Task: estimate the HSE06 result for the Ca-Au-Zn compound CaAuZn3 (space group I4mm).
Answer: lowest zone-center optical phonon frequency (negative if imaginary) 72.22 cm-1

Q: What does TM give for Cr2OSBr2 (space group Pmmn) (at 1 GPa)?
A: The largest on-site spin moment is 2.977 μ_B.

Task: estimate the DD-r²SCANH result for KBiSTe (space group Cm) (remark: doubtful: a label or description may not fit the structure that was computed).
Answer: calculated bandgap 1.39 eV

Q: What does BLYP give for RuBC (space group P21/m)?
A: The DOS near EF (about ±0.4 eV) is 0.425 states/eV per atom.

Task: estimate the r2SCAN result for Si5C (space group P2/m).
Answer: DOS near EF (about ±0.4 eV) 0.082 states/eV per atom

Task: estimate the MS-B86bl result for Zr3Au2 (space group I4/mmm).
Answer: DOS near EF (about ±0.2 eV) 1.025 states/eV per atom

Q: What does SCC-DFTB+LJ (tight binding) give for C30H18 (space group P2_1/c) (P = 4 GPa)?
A: The calculated smallest valence-to-conduction band gap at the same k-point is 2.891 eV.

Q: What does WC give for Cd3STe2 (space group Imm2) (-3% biaxial strain in the (001) plane, other dimensions held)?
A: The calculated smallest valence-to-conduction band gap at the same k-point is 0.705 eV.

Q: What does r2SCAN give for CaCdCu4O6 (space group Pmm2)?
A: The volume is 12.0 A^3/atom.

Q: What does WC give for Na2BrI (space group Imma) (remark: doubtful: it includes the strain energy of another functional's geometry)?
A: The heat of formation is -1.75 eV/atom.

Task: estimate the LDA result for PdS2 (palladium sulfide) (space group Pnnm).
Answer: DOS near EF (about ±0.2 eV) 0.528 states/eV per atom

Task: estimate the rev-vdW-DF2 result for ordered Ti0.5Zr0.5SSe (space group P-3m1).
Answer: DOS near EF (about ±0.4 eV) 0.296 states/eV per atom

Q: What does r2SCAN give for Sn (space group Cmcm) (remark: doubtful: it relaxed to a cell whose proportions differ from the given one's by over 8%)?
A: The DOS near EF (about ±0.4 eV) is 0.537 states/eV per atom.

Task: estimate the HSE06 result for the Y-Mn-Ga compound YMn2Ga2 (space group I4/mmm) (remark: not the ground state).
Answer: DOS near EF (about ±0.2 eV) 0.425 states/eV per atom, spin polarization P close to the Fermi level -8.00 % and largest on-site spin moment 3.905 μ_B

Q: What does r2SCAN give for ordered In0.625Al0.125Ga0.25P0.125As0.875 (space group Pm) (-4.5% biaxial (100) strain at constant perpendicular cell length)?
A: The E_strain is 56.49 meV atom⁻¹ and the average in-plane stress (tensile positive) is -8.432 GPa.

Task: estimate the PET-OMat-S (machine-learned potential) result for BeHg3SeTe3 (space group Amm2).
Answer: volume 31.4 A^3/atom

Task: estimate the HSE06 result for Mg2RhAl3 (space group R-3m) (at 5 GPa).
Answer: volume 15.9 A^3/atom

Q: What does r2SCAN give for Mg2Hg3ZnS6 (magnesium mercury zinc sulfide) (space group P3m1) (P = 0.5 GPa)?
A: The me* is 0.14 m_e.

Q: What does rev-vdW-DF2 give for Ge3S2Te4 (space group P3m1)?
A: The volume is 24.9 A^3/atom.

Task: estimate the MACE-MPA-0 (machine-learned potential) result for Ni6SiSb (space group P4/mmm).
Answer: C44 92.27 GPa, Poisson's ratio (Hill) 0.317, polycrystalline longitudinal sound velocity 5.665 km s⁻¹, polycrystalline shear wave velocity 2.934 km s⁻¹ and Debye temperature derived from elastic moduli 429.4 K

Q: What does PET-OMat-S+D3(BJ) (machine-learned potential) give for RbAlS2 (rubidium aluminum sulfide) (space group P4_2/m)?
A: The compression modulus is 11 GPa.

Q: What does RPA@r²SCAN give for ordered PbS0.75Te0.25 (space group Amm2)?
A: The heat of formation is -0.61 eV/atom.

Q: What does r²SCAN+SOC give for UAsSe (space group P4/nmm)?
A: The DOS near EF (about ±0.2 eV) is 0.827 states/eV per atom, the largest on-site spin moment is 2.279 μ_B and the maximum on-site orbital magnetic moment (absolute value) is 1.301 μ_B.
Experiment gives UAsSe (P4/nmm) an ordered moment of 1.5 μB (ZrSiS type, for U).

Q: What does PET-MAD-S 1.6 (machine-learned potential) give for BeHg5S4Te2 (space group P3m1)?
A: The lowest zone-center optical phonon frequency (negative if imaginary) is 15.83 cm-1.